First-principles data

At the EAM (force field) level, TiTaMo4 [P2/m] (-0.75% biaxial strain in the (001) plane) shows an E$_{strained}$ − E$_{unstrained}$ of 2.186 meV/atom and an average in-plane stress (tensile positive) of -2.867 GPa. According to LDA, half-Heusler zirconium nickel tin (-1% biaxial strain in the (001) plane) has an E$_{strained}$ − E$_{unstrained}$ of 3.616 meV/atom and an average in-plane stress (tensile positive) of -3.254 GPa. At the PBEsol level, PbSnSeTe [P4/mmm] (-1% biaxial strain in the (001) plane) shows an E$_{strained}$ − E$_{unstrained}$ of 2.951 meV/atom and an average in-plane stress (tensile positive) of -1.489 GPa. According to PET-MAD-S 1.6 (machine-learned potential), 18R-ZnS [R3m] (+1.5% biaxial strain in the (0001) plane, other dimensions held) has an E$_{strained}$ − E$_{unstrained}$ of 4.710 meV/atom and an average in-plane stress (tensile positive) of 2.515 GPa. According to PBE+D3(BJ), ordered AlTe$_{0.5}$Se$_{0.5}$ [R3m] (+2.25% shear strain between [11-20] and [0001]) has an E$_{strained}$ − E$_{unstrained}$ of 0.404 meV/atom and a shear stress of 0.210 GPa. At the r2SCAN+SOC level, HfSiO$_4$ (hafnium orthosilicate) [F$\bar{4}$3m] (-3.6% uniaxial strain along [111]) shows an E$_{strained}$ − E$_{unstrained}$ of 7.494 meV/atom and a uniaxial stress (tension positive) of -2.790 GPa. According to PBEsol, CsSr$_2$AsCl$_2$ [P$\bar{6}$m2] (+1.5% shear strain between [0001] and [1-100]) has an E$_{strained}$ − E$_{unstrained}$ of 0.268 meV/atom and a shear stress of 0.174 GPa. According to PBEsol, Ta5NbN6 [Cm] (+2% uniaxial strain along [100]) has an E$_{strained}$ − E$_{unstrained}$ of 6.128 meV/atom and a uniaxial stress (tension positive) of 8.610 GPa. At the PBEsol level, W2MoO9 [P-3m1] (-1.5% uniaxial strain along [0001]) shows an E$_{strained}$ − E$_{unstrained}$ of 1.831 meV/atom and a uniaxial stress (tension positive) of -2.738 GPa. At the PET-MAD-S 1.6 (machine-learned potential) level, Sc$_3$PbC [Pm$\bar{3}$m] (+0.75% biaxial strain in the (001) plane) shows an E$_{strained}$ − E$_{unstrained}$ of 1.483 meV/atom and an average in-plane stress (tensile positive) of 1.615 GPa. According to MACE-MPA-0+D3(BJ) (machine-learned potential), ferroelectric sodium nitrite (+0.8% uniaxial strain along [001]) has an E$_{strained}$ − E$_{unstrained}$ of 0.178 meV/atom and a uniaxial stress (tension positive) of 0.524 GPa. According to PET-OMAD-S (machine-learned potential), ordered PdGe$_{0.5}$Si$_{0.5}$ [P2$_1$] (+3% biaxial strain in the (100) plane) has an E$_{strained}$ − E$_{unstrained}$ of 9.533 meV/atom and an average in-plane stress (tensile positive) of 3.322 GPa.